{"formula": "trigonal TiTl2LiCl6", "sg": "P-3m1", "case": "(10-10) facet, film thickness 5.9 Å", "xc": "GGA-PBEsol", "computed energy gap [eV]": 0.00}
{"formula": "PdPtGe", "sg": "P63mc", "case": "(10-10) surface, 14.2 Å film", "xc": "mBEEF", "computed energy gap [eV]": 0.00}
{"formula": "Zn3Au2Y3", "case": "(010)-oriented film, thickness ≈ 10 Å, indices referred to the ordered cell, Gd substituted for the outermost Y", "xc": "HSE", "computed energy gap [eV]": 0.00}
{"formula": "tetragonal Al5Pd4Co", "sg": "P4/mmm", "case": "(101) facet, film thickness 8.7 Å", "xc": "HSE", "computed energy gap [eV]": 0.00}
{"formula": "tetragonal RhLaAsO", "sg": "P4/nmm", "case": "(100) facet, film thickness 4.1 Å", "xc": "HSE", "computed energy gap [eV]": 0.00}
{"formula": "Co7Ga3", "sg": "C2/m", "case": "(010) surface, 4.0 Å film", "xc": "r²SCAN", "computed energy gap [eV]": 0.00}
{"formula": "monoclinic PdPt5", "sg": "P2/m", "xc": "LDA", "computed energy gap [eV]": 0.00}
{"formula": "orthorhombic AlNi6Ti5", "sg": "Immm", "case": "(001) facet, film thickness 17.9 Å", "xc": "r²SCAN", "computed energy gap [eV]": 0.00}
{"formula": "hexagonal Al3Ga2IrSc3", "sg": "P-62m", "xc": "HSE", "computed energy gap [eV]": 0.00}
{"formula": "rhombohedral SnAu2Sb", "sg": "R3m", "xc": "HISS+SOC", "computed energy gap [eV]": 0.00}
{"formula": "rhombohedral CoFeTi2Sb2", "sg": "R3m", "case": "(11-20) facet, film thickness 6.2 Å", "xc": "PBEsol+DMFT", "computed energy gap [eV]": 0.00}
{"formula": "orthorhombic SnIn5Au3", "sg": "Imm2", "xc": "r²SCAN", "computed energy gap [eV]": 0.00}
{"formula": "tetragonal CuBO2", "sg": "I-42d", "xc": "HSE", "computed energy gap [eV]": 2.89}
{"formula": "monoclinic AuRbO2", "sg": "P21/m", "xc": "SCAN0", "computed energy gap [eV]": 4.40}
{"formula": "CuGd", "case": "(110)-oriented film, approx. thickness 12 Å, Ag instead of the outermost Cu", "xc": "GGA-PBEsol", "computed energy gap [eV]": 0.00}
{"formula": "VRhAs", "sg": "Pnma", "xc": "HSE12s", "computed energy gap [eV]": 0.00}